First-principles data

ordered Hg0.125Zn0.875Se0.125Te0.875 [Pm] by r2SCAN meta-GGA → theoretical lowest direct bandgap 0.996 eV
GaB5N6 [P-62m] by DFT-LDA → volume per atom 9.4 Å³ per atom